Computed values

Compound  Space group  System  Functional  Result
PbGe14Si  P3m1  at 2 GPa  r²SCAN+rVV10  density of states within about 0.4 eV of the Fermi energy 0.103 states/eV per atom
WVNbTaTe8  Cm, no. 8  +4.5% biaxial strain in the (100) plane, other dimensions held  r²SCAN+rVV10  density of states within about 0.4 eV of the Fermi energy 0.427 states/eV per atom; spin polarization near E_F 1.81 %; largest on-site spin moment 1.858 Bohr magnetons; strain energy 43.33 meV per atom; average in-plane stress (σ_xx + σ_yy)/2 (tensile > 0) 5.209 GPa